First-principles data

r2SCAN+rVV10 run on P-3m1 PtTe2(0001) on P63mc AlN(0001)A (remark: this method failed a lab check: work of separation) finished: interfacial work of separation = 0.93 J m⁻²
r2SCAN+rVV10 run on Na(110) on TaN-ended TaN(10−11) (tungsten carbide structure) finished: interfacial work of separation = 1.12 J m⁻², W_adh (upper limit 2 × metal surface energy) = 0.53 J m⁻², contact angle (CA) = 0 deg, interface spacing = 2.20 Å
DFT-r2SCAN run on Ir2Si on InAlAs2(001) finished: interfacial energy per unit area (γ_int) = 0.82 J m⁻²
r2SCAN+rVV10 with HSE06 band edges run on InSe(0001) [P63/mmc]/La4Ti3O12(01-12) heterostructure finished: valence-band offset (film minus the substrate) = 0.03 eV, conduction-band offset (film minus the substrate) = -3.34 eV
r2SCAN+rVV10 run on I41/amd Mg2NF(001) on I41/amd BaCu2O2(001) finished: interfacial work of separation = 1.62 J m⁻², closest atomic contact across the interface = 2.01 Å, interface dipole barrier = 0.23 eV
r2SCAN+rVV10 run on Mg2V2O7(001)/Y3Al5O12(110) finished: closest atomic contact across the interface = 1.79 Å
r2SCAN+rVV10 run on Co2MnGa(100)/NaInS2(10-14) (remark: this method failed a lab check: work of separation) finished: interfacial work of separation = 1.94 J m⁻²
r2SCAN+rVV10 with HSE06 band edges run on SiC(110) [F-43m]/La2Zr2O7(110) heterostructure finished: valence-band offset (film minus the substrate) = 1.34 eV, conduction-band offset (film minus the substrate) = -1.99 eV
DFT-HSE06 run on O in an interfacial interstitial site of the Ge-on-Si0.25Ge0.75(001) heterostructure, 1.59×10¹⁴ per cm² (remark: the alloy is an ordered stand-in) finished: relative energy of an interstitial in the bulk of Si0.25Ge0.75 (main interface site as zero) = -0.02 eV, E_rel of the interface interstitial vs. the main interface site = 0.00 eV, energy of the interstitial configuration in the interior of germanium, measured from the primary interface site = 1.80 eV
r2SCAN with HSE06 band edges run on VIr3 on InGaAs2(110) (remark: this method failed its lab check) finished: Ec − EF at the interface = -0.05 eV, EF − Ev at the interface = 0.57 eV
r2SCAN+rVV10 run on P-6m2 TaN(10-10) on Im-3m W(100) finished: interfacial work of separation = 3.72 J m⁻², closest atomic contact across the interface = 2.03 Å, contact potential difference V_CPD = 1.12 eV
r2SCAN+rVV10 with HSE06 band edges run on 2D heterostructure WTeSe/Mo0.25W0.75Se2 finished: conduction-band offset (top layer minus the bottom layer) = -0.293 eV
DFT-r2SCAN run on largely disordered HfRu on amorphous ZrO2 with 2 O/nm² between them (remark: a learned potential made the glass; this method failed its lab check) finished: effective gate work function φm,eff = 3.808 eV
r2SCAN+rVV10 run on SiSe2(110)/CdGeAs2(100) finished: interfacial work of separation = 0.27 J m⁻², closest atomic contact across the interface = 3.15 Å, interface dipole barrier = -0.14 eV
DFT-r2SCAN run on Pt5Ga3/diamond(110) finished: interfacial energy per unit area (γ_int) = 3.75 J m⁻²
r2SCAN+rVV10 run on ZnTe(110)/InGaSb2(100) [zincblende (110)] heterostructure, lattice match 2 (remark: not checked against measurements) finished: valence-band offset (film minus the substrate) = -0.74 eV, conduction-band offset (film minus the substrate) = 0.99 eV